HSE06+D3 gives In1 Si1 Te3 [P-31m] (ε<sub>biax</sub> = +2.4% in the (0001) plane) a strain normal to the (0001) plane of -1.476 %. DFT (PBEsol) predicts that Co1 Ni3 Te8 [R-3] has a volume of 20.7 Å³ per atom. hybrid DFT (HSE06) predicts that As2 S2 Se1 [Pnnm] has a calculated band gap of 0.49 eV. Experimentally, As2 S2 Se1 (amorphous) has an optical gap of 1.79 eV (298 K, glass; edge at 15% transmission, 0.178 cm thick (absorption about 8 cm-1), optical transmission). DFT-LDA gives C1 Mo1 Ti1 [Cm] (remark: doubtful: it includes the strain energy of another functional's geometry) a formation energy of -0.53 eV per atom. PET-OMat-S+D3(BJ) (machine-learned potential) predicts that O3 Se1 [P2<sub>1</sub>/c] (remark: without LO-TO splitting) has a highest zone-center phonon of 1000 cm⁻¹. WC gives As1 Na1 O4 Zn1 [I-4] a formation energy of -1.45 eV per atom. DFT (PBEsol) predicts that Au1 C4 Cs1 N4 Rb2 [Cc] (remark: doubtful: the cell isn't fully relaxed) has a bulk modulus of 15 GPa. OFR2 predicts that RhSn2 [Fm-3m] has a density of states within about 0.2 eV of the Fermi level of 0.385 states/eV per atom and a mean Fermi velocity of 8.410 10⁵ m/s. DFT (PBEsol) predicts that Rh4 W1 [I4/m] (remark: without LO-TO splitting) has a highest zone-center phonon of 228 cm⁻¹. DFT (PBEsol) predicts that Pd3 W1 [I4/mmm] (+2% [110] uniaxial strain) has a density of states within about 0.2 eV of the Fermi level of 0.678 states/eV per atom, a mean Fermi velocity of 3.817 10⁵ m/s, an energy relative to the unstrained cell of 5.110 meV/atom and a uniaxial stress, positive in tension of 5.353 GPa. DFT (PBEsol) gives Cu2 Eu2 Ge1 Si1 [P-6m2] a density of states within about 0.2 eV of the Fermi level of 2.136 states/eV per atom, a spin polarisation near the Fermi level of 71.84 %, a shear modulus (Hill average) of 38.33 GPa, a Young's modulus (Hill average) of 97.59 GPa, an elastic constant C11 of 149.1 GPa and an elastic constant C12 of 58.62 GPa. DFT (r2SCAN) gives TiCrSe2 [P-31m] (remark: doubtful) a magnetic moment of 0.61 μB per atom. DFT (PBEsol) predicts that Ge5 Si2 Sn1 [Cmm2] (ε<sub>biax</sub> = +1.5% in the (001) plane) has a lowest optical phonon at the zone centre (negative if imaginary) of 64.57 cm⁻¹. DFT (PBEsol) predicts that Au1 Br1 Ca2 O2 [R-3m] (ε<sub>biax</sub> = -3% in the (0001) plane) has a calculated smallest direct gap of 2.890 eV. r2SCAN+D3(BJ)+SOC gives Al1 In1 N2 [R3m] a volume of 12.8 Å³ per atom. rev-vdW-DF2 predicts that HfZr2S6 [P-31m] has a highest zone-centre vibration of the computed cell of 320.3 cm⁻¹ and an energy of mixing from HfS2 and ZrS2 in the P-3m1 structure of 0.549 meV/atom. DFT (r2SCAN) gives MoWPt8 [P4/m] a calculated band gap of 0.00 eV. DFT (PBEsol) predicts that Fe2 Ru1 Zn3 [P4/mmm] (keeping the Fe<sub>2</sub>RuAl<sub>3</sub> lattice) has a mean distance to the nearest neighbour of 2.494 Å and a mean distance from the Zn site to its first shell of neighbours of 2.640 Å. DFT-LDA predicts that MgZnSSe [P63mc] (at 4 GPa) has a calculated band gap of 2.18 eV. EV93 predicts that HfSnO4 [Cmmm] has a mean electronic relative permittivity of 4.211 and a long-wavelength refractive index (mean over directions) of 2.052. hybrid DFT (HSE06) predicts that Mg2ScSn [P4/mmm] (at 4 GPa) has a volume of 20.5 Å³ per atom. MACE-MPA-0 (machine-learned potential) gives beta-CoAl ((111) in-plane biaxial strain of +3%, no out-of-plane cell relaxation) an energy relative to the unstrained cell of 27.45 meV/atom and a mean in-plane stress, positive in tension of 11.60 GPa. PET-OMat-S (machine-learned potential) predicts that γ-GeSi<sub>2</sub>N<sub>4</sub> (P = 2.5 GPa) has a mean lattice thermal conductivity at 300 K of 78.76 W/(m K) and a mean lattice thermal conductivity at 300 K with a single isotope of each element of 86.77 W/(m K). DFT (PBEsol) gives WCu2Ni [Pmmm] (on the lattice of WPt2Ni) a density of states within about 0.2 eV of the Fermi level of 0.848 states/eV per atom, a mean Fermi velocity of 2.843 10⁵ m/s, a Drude plasma energy (mean over directions) of 4.647 eV and a resistivity times mean free path, ρλ (mean over directions) of 9.569 10⁻¹⁶ Ω m². DFT (PBEsol) gives Na1 Sc1 Te2 [R3m] (remark: doubtful) a mean electronic relative permittivity of 8.706 and a long-wavelength refractive index (mean over directions) of 2.950. DFT (r2SCAN) gives ilmenite-type ZnSiO3 [R-3] a lattice constant a of 4.748 Å, a lattice constant c of 13.77 Å, a density of 5.242 g/cm³ and a mean distance to the nearest neighbour of 1.811 Å. Experiment gives it a = 4.746, c = 13.757 Å (ilmenite) and a density of 5.253 g/cm³ (ilmenite, X-ray density, powder X-ray diffraction). Hartree-Fock predicts that Al2 In4 P1 Sb5 [P3m1] has a calculated band gap of 4.92 eV. rVV10 predicts that H4 Sn1 [C2/c] (remark: doubtful: two programs disagree under rVV10) has a volume of 14.4 Å³ per atom. DFT (r2SCAN) gives Al3 P1 Sb2 [Imm2] a formation energy of -0.39 eV per atom. DFT (r2SCAN) predicts that Ga1 Rh1 V6 [Pm-3] has a phonon-limited resistivity at 300 K of 96.0 μΩ cm. DFT (PBEsol) predicts that Ge1 Pb3 S1 Se3 [Cm] has a bulk modulus of 45 GPa. TM predicts that Au4 Pd1 Sc1 [C2/m] has a formation energy of -0.45 eV per atom.